Calculated properties

Task: estimate the r2SCAN ΔSCF on r2SCAN+rVV10 geometries result for a surface Al atom (bonded to 3 O, and to Cl of the adsorbate; 0.3 Å above the adsorbate-free surface's top heavy atom; one of 3 alike) beside reacted SnCl4 (split into Cl3Sn (on Al and O) and Cl (on Al)) on clean α-Al2O3(0001) (adsorbate coverage of 0.73 per nm²) (remark: its lab check passed, but had no case like this; other products may be lower).
Answer: Al 2p3/2 relative binding energy (substrate line set to zero) 0.79 eV, initial-state contribution to the substrate-referenced aluminum 2p3/2 binding-energy shift 0.54 eV and final-state contribution to the Al 2p3/2 core-level shift relative to the substrate peak 0.25 eV